{"compound": "Co", "space_group": "P6/mmm", "method": "HSE06", "remark": "doubtful: the cells may be in different spin or electronic states, so their differences needn't come from the stated change", "density of electronic states g(E) within roughly 0.2 eV on either side of the Fermi level [states/eV per atom]": 0.661, "near-E_F spin polarization [%]": -70.59, "largest on-site spin moment [μ_B]": 2.154, "experiment": "Co (phase not stated): ordered moment 1.71 μB (for Co, spin moment, 3d plus 4s, neutron diffraction)"}
{"compound": "chalcopyrite silver aluminum sulfide", "space_group": "I-42d, tetragonal", "system": "ruthenium dopant on an aluminum site (Ru_Al), 1/10 substitution", "method": "r2SCAN+D3(BJ)-ATM", "net μ_spin per cell [μ_B]": 1, "largest on-site spin moment [μ_B]": 0.620}
{"compound": "tetragonal LaRu2GeP (100) surface", "space_group": "I4mm, tetragonal", "system": "6.2 Å thick film", "method": "PBEsol", "density of electronic states g(E) within roughly 0.2 eV on either side of the Fermi level [states/eV per atom]": 0.839}
{"compound": "trigonal HfZr2TiS8", "space_group": "P3m1, trigonal", "system": "vanadium dopant on a titanium site, 1/4 substitution", "method": "r2SCAN+D3(BJ)", "a [Å]": 3.600, "unit-cell parameter c [Å]": 23.19, "average distance from the dopant site to its 6 nearest neighbors [Å]": 2.442, "change in cell volume per atom [%]": -0.318}
{"compound": "Y3RhPd2In2Sn", "space_group": "Amm2", "system": "(010) surface, 19.7 Å film", "method": "r2SCAN", "remark": "doubtful", "density of electronic states g(E) within roughly 0.2 eV on either side of the Fermi level [states/eV per atom]": 0.635}
{"compound": "orthorhombic Ta3Nb5P8", "space_group": "Amm2, orthorhombic", "system": "molybdenum dopant on a niobium site (Mo_Nb) (site 3 of 4), 1/10 substitution", "method": "PET-MAD-S 1.6+D3(BJ) (machine-learned potential)", "ΔE_sub [eV]": 1.00}
{"compound": "tetragonal Mg8Bi (100) surface", "space_group": "I4/mmm, tetragonal", "system": "4.9 Å thick film", "method": "r2SCAN", "mean nearest-neighbour distance [Å]": 3.163, "extent of the slab's atomic coordinates along the surface normal [Å]": 3.216, "minimum atomic pair distance r_min [Å]": 3.130}
{"compound": "rhombohedral In7GaSe8", "space_group": "R3m, rhombohedral", "method": "r2SCAN+D3(BJ)", "m_e* [m_0]": 0.12}
{"compound": "orthorhombic CsSrCO3F", "space_group": "Amm2, orthorhombic", "system": "lanthanum dopant on a strontium site (La_Sr), 1/4 substitution", "method": "SevenNet-l3i5 (machine-learned potential)", "ΔE_sub [eV]": -0.10}
{"compound": "trigonal CoNiW2P4", "space_group": "P-3m1, trigonal", "system": "neutral tungsten-site vacancy (V_W), periodic cell with 32 atoms", "method": "M11-L", "density of electronic states g(E) within roughly 0.4 eV on either side of the Fermi level [states/eV per atom]": 0.303}
{"compound": "ScIn2AlN4", "space_group": "P2/m", "system": "C substituting for N (next to 2 Al, 3 In and 1 Sc), 1 in 16", "method": "LDA", "remark": "doubtful", "net μ_spin per cell [μ_B]": 0.301, "largest on-site spin moment [μ_B]": 0.045}
{"compound": "MgHfAs2", "space_group": "R-3m", "system": "(11-20) surface, 5.7 Å film", "method": "r2SCAN", "surface energy per unit area [J/m²]": 1.39}
{"compound": "monoclinic Ti4CuSi4 (010) surface", "space_group": "C2/m, monoclinic", "system": "5.4 Å thick film", "method": "MACE-MPA-0 (machine-learned potential)", "surface energy per unit area [J/m²]": 2.11}
{"compound": "rhombohedral ScTlIn2Cl6", "space_group": "R3, rhombohedral", "method": "PBEsol", "a [Å]": 7.564, "unit-cell parameter c [Å]": 18.52}
{"compound": "orthorhombic Cd3HgS3Se", "space_group": "Amm2, orthorhombic", "system": "arsenic dopant on a selenium site (As_Se), 1/4 substitution", "method": "HSE06", "remark": "doubtful: a missing or small moment may come from starting with too little spin, or none", "computed energy separation between the highest filled and lowest empty states [eV]": 0.000}
{"compound": "La2NiPtO6", "space_group": "C2/m", "system": "Cu substituting for Ni, 1 in 4", "method": "HSE06", "remark": "not the ground state; doubtful", "computed largest E_g near the Fermi energy [eV]": 2.117}
{"compound": "orthorhombic Ti3MoIr2 (010) surface", "space_group": "Cmmm, orthorhombic", "system": "13.1 Å thick film", "method": "r2SCAN", "mean nearest-neighbour distance [Å]": 2.630, "extent of the slab's atomic coordinates along the surface normal [Å]": 10.96, "minimum atomic pair distance r_min [Å]": 2.557}
{"compound": "hexagonal LuIr3B2", "space_group": "P6/mmm, hexagonal", "system": "strontium dopant on a lutetium site (Sr_Lu), 1/6 substitution", "method": "PBEsol", "ΔE_sub [eV]": 1.35}
{"compound": "Si2Te", "system": "sheet", "method": "N12-SX", "electron affinity χ [eV]": 3.83}
{"compound": "monoclinic KC2N2I", "space_group": "C2/m, monoclinic", "system": "neutral nitrogen-site vacancy (V_N), periodic cell with 24 atoms", "method": "HSE06", "remark": "doubtful", "computed largest E_g near the Fermi energy [eV]": 1.693}
{"compound": "triclinic Sn3Ge2Si2", "space_group": "P1, triclinic", "system": "neutral germanium-site vacancy (V_Ge) (site 2 of 4), periodic cell with 28 atoms", "method": "optPBE-vdW", "computed energy separation between the highest filled and lowest empty states [eV]": 0.000}
{"compound": "trigonal SnNb2MoS8", "space_group": "P3m1, trigonal", "system": "bismuth dopant on a niobium site (Bi_Nb) (site 2 of 2), 1/6 substitution", "method": "PBEsol", "remark": "doubtful: a missing or small moment may come from starting with too little spin, or none", "density of electronic states g(E) within roughly 0.4 eV on either side of the Fermi level [states/eV per atom]": 0.362, "net μ_spin per cell [μ_B]": 0.000, "largest on-site spin moment [μ_B]": 0.000}
{"compound": "Nb2Ti3C5", "space_group": "C2/m", "system": "(100) surface, 8.9 Å film", "method": "HSE06", "work function [eV]": 3.94}
{"compound": "SnSiGe2", "space_group": "P-3m1", "system": "(10-10) surface, 14.3 Å film, hydrogen-capped", "method": "HSE06", "computed lowest direct band-gap energy E_dir [eV]": 0.736}
{"compound": "Pt3Pd2Zn4", "space_group": "P-3m1", "system": "(0001) surface, 8.0 Å film", "method": "HSE06", "remark": "doubtful", "density of electronic states g(E) within roughly 0.2 eV on either side of the Fermi level [states/eV per atom]": 0.207}
{"compound": "monoclinic Ni3GeSi2", "space_group": "P21/m, monoclinic", "method": "HSE06", "density of electronic states g(E) within roughly 0.4 eV on either side of the Fermi level [states/eV per atom]": 0.242}
{"compound": "tetragonal In4AsSb3", "space_group": "I-42m, tetragonal", "method": "PBE0", "computed largest E_g near the Fermi energy [eV]": 0.731, "computed energy separation between the highest filled and lowest empty states [eV]": 0.731}
{"compound": "ThSiSe", "space_group": "I4/mmm", "system": "neutral Se vacancy, 30-atom cell", "method": "r2SCAN", "mean radial shift ⟨Δr⟩ of the defect's first neighbours (negative if inward) [Å]": 0.023, "largest atomic shift in the host crystal [Å]": 0.110}
{"compound": "monoclinic NiVO4", "space_group": "C2/c, monoclinic", "method": "r2SCAN", "minimum atomic pair distance r_min [Å]": 1.658}
{"compound": "cubic Rb3CoH6 (110) surface", "space_group": "Fm-3m, cubic", "system": "11.9 Å thick film", "method": "HSE06", "computed lowest direct band-gap energy E_dir [eV]": 2.866}
{"compound": "tetragonal Sc4ZrNi5", "space_group": "P4/mmm, tetragonal", "method": "MACE-MPA-0 (machine-learned potential)", "bulk modulus [GPa]": 108}
{"compound": "Sc2AsSe", "space_group": "P63/mmc", "system": "Bi substituting for Sc, 25% Bi", "method": "r2SCAN", "density of electronic states g(E) within roughly 0.4 eV on either side of the Fermi level [states/eV per atom]": 0.439}